{"formula": "zinc-blende GaAs", "sg": "F-43m, no. 216", "case": "Sn dopant on a Ga site complexed with an As-site vacancy, charge +1, spin 1/2, about Cs symmetry, nucleus: As with 4 Ga at 2.44 to 2.48 Å, 2.48 Å from the atom with the most spin, mean of 2 alike", "xc": "DD-PBE0 on HSE06 geometries", "remark": "this charge is never the stable one; the isotropic part lacks core polarization", "⁷⁵As isotropic hfcc [MHz]": 113, "⁷⁵As anisotropic hyperfine constant b (A∥ = a + 2b) [MHz]": 16.5}